Computed values

otherwise hydrogen-terminated Si(110) surface, band of the symmetric C-H stretch of CH3 bonded to Si (one mode per cell) at the reacting site after the step SiH3CH3(g) → SiH2CH3* + H* (at two bonded surface atoms (bare Si and bare Si)), slab model with a cell area of 1.3 nm² by rev-vdW-DF2 (remark: the product may have lower forms) => harmonic frequency 2937 cm^-1
aqueous reaction CH3C(O)OOH + H15FOSi10 (SMILES O[Si]1(F)[SiH]2[SiH2][SiH]3[SiH2][SiH]([SiH2]2)[SiH2][SiH]1[SiH2]3) → CH3COOH + H15FO2Si10 (SMILES O[Si]1(F)O[SiH]2[SiH2][SiH]3[SiH2][SiH]([SiH2]2)[SiH2][SiH]1[SiH2]3), undissociated solutes at 1 mol L⁻¹ in pure water, no explicit solvent molecules by PBE0-D3(BJ)/SMD//B3LYP-D4 (remark: checked against only a few measurements) => ΔG of reaction (25 °C) -492.8 kJ mol⁻¹
clean (111) facet of Cu, reaction Hf(OiPr)4 → Hf(OiPr)3* + OiPr* (Hf(OiPr)4 = tetraisopropoxohafnium) at a full inhibitor layer of acetylacetone (enol) (bound by Hacac → C5H7O2* + ½ H2; 2.7 per nm²), less one molecule per cell,, 1.48 nm² periodic slab model by r2SCAN+rVV10 (remark: not checked against measurements; from a constrained structure, not a true saddle; the inhibitors move aside, over an unknown barrier) => ETS relative to the separated reactants -0.31 eV, activation barrier relative to the adsorbed state 0.77 eV, ΔETS = ETS(with inhibitor) − ETS(without inhibitor), best site on each surface 1.13 eV
GeO₂/Ge(001) structure after nitridation, mean line of the regular Ge atoms inside the amorphous GeO2 in a stack by r2SCAN ΔSCF on HSE06 geometries (remark: one small model of the interface; includes this model's interface dipole) => Ge 2p chemical shift from the average binding energy in the bulk-like region of the elemental Ge 2.33 eV
amorphous In-Ga-Zn oxide (In:Ga:Zn = 1:1:4), Zn atom (bonded to 4 O; 3.70 Å from the defect) at interstitial H (charge -1; as a hydroxyl; nearest metals Zn at 2.3 Å, In at 2.6 Å, Ga at 2.7 Å, In at 2.8 Å and Ga at 2.8 Å) by r2SCAN meta-GGA (remark: such values missed their lab check; a learned potential made the glass; it may ionize in a larger cell; metals trap two of the electrons, and in HSE06 such forms are almost never as stable as charge +1) => ⁶⁷Zn quadrupolar coupling constant C_Q 20.1 MHz, asymmetry parameter η of the electric field gradient tensor 0.57
InGaZnO₄ (amorphous, quench rate = 270 K/ps), In atom (bonded to 6 O at 2.08 to 2.35 Å), defect-free quenched configuration #2 by HSE06 on r2SCAN geometries (remark: such values missed their lab check, which had only other elements; a learned potential made the glass) => C_Q(¹¹⁵In) 124 MHz
C [No. 194], graphite-type structure, (0001)[21̄1̄0] shear, all other stress components relaxed by r2SCAN+rVV10 => relative change in shear-plane spacing at 10.9% shear strain 0.6 %, relative change in shear-plane spacing at 11.4% shear strain 0.6 %, relative change in shear-plane spacing at 12.2% shear strain 0.6 %, relative change in shear-plane spacing at 14% shear strain 0.7 %, relative change in shear-plane spacing at 17.5% shear strain 0.9 %
methylated amorphous SiO₂ as a model for SiOCH, with 2.8 Si–CH₃ nm⁻² and 1.4 OH nm⁻², bis(2,4-dimethylpentadienyl)ruthenium adsorbed on a full inhibitor layer of acetic acid (bound by AcOH + OH* → C2H3O2* + H2O; 0.7 per nm²), 1.45 nm² periodic slab model by optB88-vdW//r2SCAN+rVV10 (remark: not checked against measurements; one patch of a glass that a learned potential made; the slab may have a lower form) => molecular adsorption energy (negative if bound) -0.84 eV
InP:Si (F-43m, [Si] = 1.2×10²¹ cm⁻³, 6.25% of the P sublattice), without spin-orbit coupling, r2SCAN+rVV10 cell size and shape kept as before doping, periodically spaced neutral dopants by r2SCAN meta-GGA (remark: the same calculation in HSE06 missed its lab check; the mass is rough, as the band is strongly mixed) => m*_opt (holes) 0.523 m₀, ωp (unscreened) 1.80 eV
layered Al-doped Pca2₁ HfO₂, Al on 6.25% of cation sites filling adjacent cation planes ⊥ b in turn, with compensating vacancies on 1.56% of O sites, fully relaxed Hf₃₀Al₂O₆₃ supercell by r2SCAN meta-GGA => mean static k value at fixed strain 22.5, εaa(0) at fixed strain, a being the long axis 18.4, b-axis static k value at fixed strain 24.3, static dielectric constant along the polar c axis at fixed strain 24.8
Ti₂GaC MAX phase by r2SCAN meta-GGA => lattice parameter along the a axis 3.068 Å, unit-cell edge length c 13.355 Å; vs expt.: a = 3.07, c = 13.52 Å (MAX phase)
gaseous ZnFI, name: fluoroiodozinc by binary-encounter-Bethe (BEB) theory on Hartree-Fock orbitals with an ωB97M-V threshold (remark: not checked against measurements) => σ_max (total electron-impact ionization) 8.31 Å², electron energy at the peak of the ionisation cross section 70 eV
the reaction CHNH* → CNH* + H* on Si-terminated HfSi(210) (axes b < c < a) by optB88-vdW//rev-vdW-DF2 (remark: not checked against measurements) => surface reaction energy ΔE, each adsorbate in its own cell 0.42 eV
polar o-ZrO₂ co-doped on the cation sublattice with Ba (6.25%) and W (6.25%), cell and ions relaxed to zero stress, single Zr₂₈Ba₂W₂O₆₄ SQS cell by DFT-LDA (remark: not checked against measurements) => theoretical Eg (counting any defect levels) 2.43 eV
the reaction SiF3CH3* → SiF2CH3* + F* on Si-terminated tetragonal WSi2(112) by r2SCAN+rVV10//rev-vdW-DF2 (remark: the same calculation in rev-vdW-DF2 missed its lab check) => reaction barrier measured from the adsorbed reactant 0.92 eV, energy of the activated complex relative to the reactant in the gas phase 0.58 eV
second intermediate in the aqueous cleavage of the Si-Si bond of SiH2-Si on an edge of a ten-atom cage cut from silicon and capped with H, as on a (100) face (a cluster model of silicon) by HF2⁻, 3 further explicit waters, etchant at 1 mol/L, associative path; at this point: with the bond broken and a new group on the center by ωB97M-V/SMD//B3LYP-D4 => WBI(Si–Si_leaving) 0.06, IAO atomic charge at the Si centre 0.88 e, partial charge on the leaving silicon from intrinsic atomic orbital analysis -0.32 e, bond order (Wiberg) of the new Si–F linkage 0.56
gaseous AlCl3(thf)⁺, doublet, cation of: trichloro(tetrahydrofuran)aluminium by ωB97X-D3(BJ) => min. Al-Cl distance (centre to ligand) 2.044 Å, longest Al–Cl distance from the central atom to a ligand 2.176 Å, Al–O interatomic distance 1.802 Å, smallest chlorine–aluminum–chlorine angle 75 °, max. bond angle Cl-Al-Cl 125 °, smallest ∠(Cl–Al–O) 108 °
(010)-oriented monoclinic ZrO₂ between two (001)-oriented TiN electrodes with O added at an areal density of 5.5 nm⁻², added O atom (bonded to 5 Ti at 2.05 to 2.24 Å; 2.4 Å into the electrode from the electrode's outer plane) at interstitial O (2.4 Å into the electrode from the electrode's outer plane) in a stack by PBEsol ΔSCF on r2SCAN geometries (remark: atoms' shifts narrowly missed their lab check; one small model of the interface; includes a wider rearrangement of the stack; atoms move off their sites; the shift's zero is unsure by a few tenths of an eV; includes this model's interface dipole) => binding-energy shift of the O 1s photoelectron line from its mean position in defect-free m-ZrO₂(010) at 3–5.5 Å from the metal 0.20 eV, initial-state O 1s binding-energy shift with respect to the mean peak position 3–5.5 Å from the metal in monoclinic ZrO₂(010) without the defect 0.98 eV, final-state (screening) component of the O 1s binding-energy shift with respect to the mean peak position 3–5.5 Å from the metal in monoclinic ZrO₂(010) without the defect -0.78 eV
Al in place of one Si atom 0.6 Å below the Si-terminated C54-TiSi2(111) surface, axes a < b < c by RPBE on rescaled rev-vdW-DF2 geometries (remark: the same calculation in rev-vdW-DF2 missed its lab check on pure metals; the clean surface is partly reconstructed) => substitution energy E_sub (Al on the Si site, elemental solid reference states) 0.40 eV, segregation energy relative to the equivalent site 4.4 Å below the surface (negative if this site is favored) 0.12 eV
gaseous SiCl3(OiPr) by PBE0-D3(BJ) => shortest Si-Cl distance, centre to ligand 2.019 Å, r_max(Si–Cl), central atom to ligand 2.036 Å, R(Si-O), central atom-ligand 1.604 Å, intrinsic atomic orbital (IAO) charge of the central Si atom 1.32 e, central-atom Si charge from Bader charge analysis 3.06 e
reaction IrH(PF3)4(g) + CH3OH(g) + 7/4 O2(g) → Ir(s) + 4 PF3(g) + CO2(g) + 5/2 H2O(g) by rev-vdW-DF2 (remark: this method missed its lab check, putting depositions too far uphill) => electronic reaction energy ΔEr -5.68 eV, Gibbs reaction energy at 200 °C, all gases at 1 bar each -8.59 eV, Gibbs reaction energy at 300 °C, all gases at 1 bar each -9.15 eV, Gibbs reaction energy at 400 °C, all gases at 1 bar each -9.71 eV
N_O in amorphous In-Ga-Zn-O (In:Ga:Zn = 3:1:1), O site originally coordinated by four In atoms at 2.12, 2.24, 2.34 and 2.37 Å by HSE06 hybrid DFT (remark: a learned potential made the glass; not checked against measurements, and a related check on crystals missed; a single hole may be bound too weakly; one site in one model; includes a lasting rearrangement of the glass) => donor ionization energy (1+/0) -0.03 eV, (1+/0) donor level above the valence band 2.22 eV
gaseous ZnMe(OH), name: hydroxo(methyl)zinc by r2SCAN-D4//ωB97X-D3(BJ) (remark: not checked against measurements) => ionization energy without geometry relaxation 10.28 eV, AIE 9.91 eV
amorphous TiO2 with 4.1 OH per nm², reaction Hf(NO3)4 → Hf(NO3)3* + NO3*, 1.46 nm² cell by ωB97M-V//r2SCAN+rVV10 (remark: not checked against measurements; one patch of a glass that a learned potential made) => E(adsorbed products) − E(separated reactants), with the surface annealed -1.68 eV